Calculated properties

C6H6ClN [Pnma]
functional: r²SCAN+rVV10
mh* along a: 1.7 mₑ
hole effective mass along the c axis: 1.7 mₑ
effective mass of holes in the b direction: 23 mₑ

Ni₂AgF₆ [P1̄]
functional: r²SCAN+U
hole mass mh at 7 degrees from [101̄]: 2.5 mₑ
hole mass mh at 34 degrees from [11̄0]: 14 mₑ
hole effective mass at 19° from the normal to the ac plane: 17 mₑ

Sb₄O₅Cl₂ [P2₁/c]
functional: r²SCAN+rVV10
effective mass of holes at 8° to the bc-plane normal: 0.50 mₑ
effective mass of holes in the b direction: 0.59 mₑ
hole effective mass at 8° from the c axis: 0.81 mₑ

VCuK₂Cl₆ [C2]
functional: r²SCAN+U+rVV10
effective mass of holes at 8° to the bc-plane normal: 3.7 mₑ
hole effective mass at 8° from the c axis: 7.6 mₑ
effective mass of holes in the b direction: 8.6 mₑ